* rhombohedral NbSiC2 (space group R3m), (11-20) surface plane, 6.4 Å thick film: r²SCAN γ_surf 1.80 J m⁻²